{"formula": "diamond(111), with one H on each top C atom, after replacing 18.3 H per nm² by Cl", "case": "0.88 nm² slab cell", "xc": "r2SCAN+rVV10", "remark": "a rebuilt layer, which a real surface needn't reach; from a provisional projection", "mean ICOHP before the modification step for the back bonds to carbon that remain intact, at a lifted surface carbon atom bonded to 1 of the added chlorine atoms [eV]": -10.78, "mean ICOHP of the surviving back bonds to carbon after modification, for a lifted surface carbon atom bonded to 1 of the added chlorine atoms [eV]": -11.40}